Simulation summary

Y2Pt3Si (space group P-1)
functional: r2SCAN
formation energy per atom: -1.26 eV/atom

Hg$_{2}$OS (space group P1)
functional: r2SCAN+rVV10
formation energy per atom: -0.48 eV/atom

AlPO$_{4}$ (space group F222)
functional: r2SCAN
formation energy per atom: -2.60 eV/atom
measured: AlPO4 (berlinite, hexagonal, P3121): formation enthalpy -1734 kJ/mol (298 K)

NiTa$_{4}$N$_{3}$ (space group P6$_{3}$/mmc)
functional: r2SCAN
formation energy per atom: -0.84 eV/atom

SrTiO$_{2}$ (space group P4/nmm)
functional: r2SCAN+U
formation energy per atom: -2.86 eV/atom

MgNiFeRuO$_{6}$ (space group R3)
functional: r2SCAN
formation energy per atom: -1.64 eV/atom

AlNbIrTe$_{5}$ (space group C2/m)
functional: r2SCAN+rVV10
formation energy per atom: -0.33 eV/atom

Cu3VS3 (space group Cmm2)
functional: r2SCAN+rVV10
formation energy per atom: -0.55 eV/atom

Ni$_{2}$Mo$_{2}$Cl$_{11}$ (space group P$\bar{1}$)
functional: r2SCAN+U+rVV10
formation energy per atom: -1.08 eV/atom

Cr2MoO6 (space group Pbcn)
functional: r2SCAN
formation energy per atom: -2.24 eV/atom

Sr$_{2}$Al$_{6}$O$_{11}$ (space group Pnnm)
functional: r2SCAN
formation energy per atom: -3.33 eV/atom

BaHg2(AsO4)2 (space group R-3)
functional: r2SCAN
formation energy per atom: -1.44 eV/atom

CaAs$_{2}$O$_{6}$ (space group P$\bar{3}$1m)
functional: r2SCAN
formation energy per atom: -1.94 eV/atom

Dy$_{2}$Mn$_{3}$Si (space group R$\bar{3}$m)
functional: r2SCAN
formation energy per atom: -0.31 eV/atom

ordered In$_{1.5}$Ga$_{0.5}$O$_{3}$ (space group Ia$\bar{3}$)
functional: r2SCAN
formation energy per atom: -1.87 eV/atom

Hf$_{2}$NbO$_{6}$ (space group P2$_{1}$/c)
functional: r2SCAN
formation energy per atom: -3.43 eV/atom